Calculated properties

Calculations on Ta3N5 (space group Cmcm) (-1.6% biaxial strain in the (001) plane) with PBE yield a mh* (harmonic average over directions) of 0.537 m₀, an E_strain of 10.55 meV atom⁻¹ and a half-trace of the in-plane stress tensor (compression negative) of -8.101 GPa.

Calculations on CuGaSiO4 (space group Cc) with PBEsol (remark: doubtful) yield a mh* (harmonic average over directions) of 5.376 m₀.

Calculations on Ca3Mn2O8 (space group R-3m) with PBEsol yield a mh* (harmonic average over directions) of 1.917 m₀ and a highest spin moment of any atom of 1.577 Bohr magnetons.

With GLLB-SC, we obtain for Zn4S3Te (space group Cm) (-3% biaxial strain in the (001) plane) (remark: doubtful) a mh* (harmonic average over directions) of 0.368 m₀.

With r2SCAN, we obtain for orthorhombic SiS2 a mh* (harmonic average over directions) of 1.478 m₀.

Calculations on MgSiN2 (space group P3m1) (on the lattice of MgGeN2) with PBEsol (remark: doubtful) yield a mh* (harmonic average over directions) of 0.852 m₀.

Calculations on ordered Mg0.5Zn0.5O (space group Cm) (under uniaxial strain of -1.2% in the [010] direction) with TPSS (remark: doubtful) yield a mh* (harmonic average over directions) of 0.866 m₀.

Calculations on ordered Sn0.25Si0.75O2 (space group C2) (biaxially strained by -2% in the (001) plane) with PBE (remark: doubtful) yield a mh* (harmonic average over directions) of 4.059 m₀.

With PBE, we obtain for BaSrTiPbO6 (space group Pmm2) (remark: doubtful) a mh* (harmonic average over directions) of 1.352 m₀.

With LDA, we obtain for ordered InBr0.5I0.5 (space group Cm) (biaxially strained by +2% in the (001) plane) (remark: doubtful: the k-points may have missed a band edge, or a crossing of bands) a mh* (harmonic average over directions) of 0.210 m₀.

Calculations on T2-phase NaNbO3 (biaxially strained by -1% in the (110) plane) with PBE (remark: doubtful) yield a mh* (harmonic average over directions) of 1.672 m₀.

With PBE, we obtain for K2PdC2 (space group P-3m1) (biaxially strained by -2.25% in the (10-10) plane) (remark: doubtful) a mh* (harmonic average over directions) of 0.674 m₀.